DFT results

Al3As2Sb (space group Pm), neutral H interstitial, 48-atom cell, from the pure elements by r²SCAN+D3(BJ)-ATM (remark: doubtful: it includes the strain energy of another functional's geometry) => defect formation enthalpy ΔH_f 1.61 eV
NiAs-type NiPo, neutral interstitial Po, 32-atom cell, Ni-rich by r²SCAN+rVV10 => defect formation enthalpy ΔH_f 4.79 eV